Calculated properties

We ran MACE-MPA-0 (machine-learned potential) on the (001) surface plane of rock-salt PbSe (No. 225) (thickness t = 9.3 Å) and found that its surface formation energy is 0.22 J/m^2.
When the (110) surface plane of B2 HfRu (No. 221) (thickness t = 6.8 Å) is calculated with DFT-PBEsol, the E_vac − EF is 4.50 eV.
When the Sb(P) defect in wurtzite AlP (No. 186) (1 in every 18 substituted) is calculated with DFT (r2SCAN) (remark: doubtful: it includes the strain energy of another functional's geometry), the ΔE_sub is 1.53 eV.
We ran DFT-PBE on the (0001) surface plane of hcp Zn (thickness t = 10.2 Å) and found that its calculated Eg is 0.00 eV. When bulk Zn (P63/mmc) is measured, the band gap is 0 eV (a metal, no gap).
When MgCd3O4 (Pm-3m) is calculated with PET-OMat-S (machine-learned potential), the V/N is 12.9 Å3/atom.
We ran DFT-PBEsol on Ru₃Ga (No. 139) and found that its calculated Eg is 0.00 eV.
We ran DFT-PBEsol on the (11-20) surface of millerite (NiS) (R3m) (18.8 Å film) and found that its surface formation energy is 0.81 J/m^2.
When a sheet of MgPbO2 (P4mm) (2 layers) is calculated with rev-vdW-DF2, the cleaving energy is 0.19 J/m^2.
When GaSc2AlN4 (Pm) is calculated with PET-OMat-S (machine-learned potential), the ΔHf is -1.30 eV per atom.
We ran revTPSS on HfTaZr₂Ti₄Si₈ (No. 8) (remark: doubtful: it includes the strain energy of another functional's geometry) and found that its ΔHf is -0.89 eV per atom.
We ran DFT (r2SCAN) on Ga₄P₃N (No. 8) and found that its V/N is 18.0 Å3/atom.
We ran HSE06@PBE on the (010) surface plane of Ge₃SSeTe (No. 8) (thickness t = 7.9 Å) and found that its calculated min. direct gap is 1.255 eV.